Computed values

1. AgPd₃ (Cmmm), Zn replacing Pd (next to 4 Ag and 8 Pd), on 1 of 27 sublattice sites: DFT-HSE06 substitution energy -1.5 eV
2. Rh₅TiSc₂B₂ (P4/mbm), Hf replacing Sc, on 1 of 8 sublattice sites: SOGGA (remark: doubtful: it includes the strain energy of another functional's geometry) substitution energy 0.1 eV
3. Mg5Sc3 (Cmmm), Mn substituting for Sc (14-fold site), 1 in 12: MACE-MPA-0 (machine-learned potential) substitution energy 0.9 eV
4. Ga₂Ru₃Mg₃B (P31m), Si replacing Ga, on 1 of 6 sublattice sites: DFT-HSE06 (remark: doubtful: it includes the strain energy of another functional's geometry) substitution energy -0.4 eV
5. SrPb2Te3 (C2/m), Sn substituting for Pb, 1 in 10: SevenNet-0 (machine-learned potential) substitution energy 0.3 eV
6. CoFe₂Ge (F4̄3m), Ga replacing Co, on 1 of 8 sublattice sites: DFT-PBEsol substitution energy 1.4 eV
7. Al2BP2As (P3m1), Sb substituting for As (next to 4 Al), 1 in 8: WC (remark: doubtful: it includes the strain energy of another functional's geometry) substitution energy 1.6 eV
8. Ga2Al4AsSb5 (Pmm2), Ge substituting for Ga, 1 in 8: DFT-r2SCAN (remark: doubtful) substitution energy 1.3 eV
9. Cr2NiB2 (P4/mbm), C substituting for B, 1 in 16: BLYP (remark: doubtful: it includes the strain energy of another functional's geometry) substitution energy 1.2 eV
10. Rb2CdFCl3 (Immm), Na substituting for Rb, 1 in 10: optB88-vdW (remark: doubtful: it includes the strain energy of another functional's geometry) substitution energy 0.9 eV
11. ZnCaSbH (R3m), Sn replacing Sb, on 1 of 8 sublattice sites: PET-OMat-S (machine-learned potential) substitution energy 1.0 eV
12. Ba₃Ge₂Si₂ (Immm), As replacing Si, on 1 of 10 sublattice sites: DFT-r2SCAN (remark: doubtful: the cells may differ in a second way, such as a distortion that only some of them made, so their differences needn't come from the stated change) substitution energy -0.7 eV
13. MoNbSi₂C₄ (P3m1), Sb replacing Si (site 1 of 2), on 1 of 8 sublattice sites: r2SCAN+SOC substitution energy 2.8 eV
14. Sn₃Sc₁₀Sb₃ (P31m), In replacing Sb, on 1 of 9 sublattice sites: DFT (LDA) (remark: doubtful: it includes the strain energy of another functional's geometry) substitution energy 1.3 eV
15. Ni₂SiO₄ (Fd3̄m), Fe replacing Ni, on 1 of 8 sublattice sites: DFT-r2SCAN substitution energy -0.1 eV
16. PtRh₂YB (P2/m), La replacing Y, on 1 of 6 sublattice sites: MACE-MPA-0 (machine-learned potential) substitution energy 0.4 eV
17. Y3TaO7 (Cmcm), La substituting for Y (8-fold site), 1 in 12: DFT-PBEsol substitution energy -0.1 eV
18. Co2AlSi2 (P-3m1), Ag substituting for Co, 1 in 12: DFT (LDA) (remark: doubtful: it includes the strain energy of another functional's geometry) substitution energy 2.5 eV
19. CrCoMgS₄ (Imma), Nb replacing Cr, on 1 of 4 sublattice sites: DFT-r2SCAN substitution energy 0.6 eV
20. hexagonal BiPO4 (P3121), Sb substituting for P, 1 in 6: DFT-HSE06 (remark: doubtful: it includes the strain energy of another functional's geometry) substitution energy 5.5 eV
21. Ba₂HgSbBi (Cmc2₁), Ge replacing Sb, on 1 of 6 sublattice sites: DFT-PBEsol (remark: doubtful) substitution energy 1.3 eV
22. RhPtGe2 (Pmn21), Ru substituting for Rh, 1 in 8: DFT-HSE06 substitution energy 0.8 eV
23. AlNi₃La₂Ge₄ (C222), As replacing Ge (site 1 of 3), on 1 of 12 sublattice sites: DFT (LDA) (remark: doubtful: it includes the strain energy of another functional's geometry) substitution energy -0.4 eV
24. In₃Pt₂ (P3̄m1), Mg replacing In (6-fold site), on 1 of 18 sublattice sites: PET-OMat-S (machine-learned potential) substitution energy -0.9 eV
25. La2Ir3Ga (R-3m), Ni substituting for Ir, 1 in 12: BEEF-vdW (remark: doubtful: it includes the strain energy of another functional's geometry) substitution energy 0.6 eV
26. RuLa₃ (Pnma), Fe replacing Ru, on 1 of 8 sublattice sites: r2SCAN+rVV10 substitution energy 1.6 eV
27. Sr2Cu4AlGe3 (C222), Li substituting for Cu (site 3 of 3), 1 in 12: DFT-HSE06 substitution energy 0.2 eV
28. chalcopyrite ZnSiP2 (I-42d), Ni substituting for Zn, 1 in 8: BEEF-vdW substitution energy 1.0 eV
29. VNi2Al (Fm-3m), Sn substituting for Al, 1 in 8: DFT-PBEsol substitution energy 0.9 eV
30. PdRhSrP₂ (I4̄m2), Zn replacing Pd, on 1 of 5 sublattice sites: r2SCAN+SOC (remark: doubtful: it includes the strain energy of another functional's geometry) substitution energy 0.8 eV
31. Hf₃S₄Te₂ (P3m1), Ta replacing Hf (site 2 of 3), on 1 of 12 sublattice sites: r2SCAN+D3(BJ)-ATM substitution energy 2.6 eV
32. breyite (CaSiO₃), H replacing O (site 1 of 9), on 1 of 36 sublattice sites: SevenNet-l3i5 (machine-learned potential) substitution energy 5.0 eV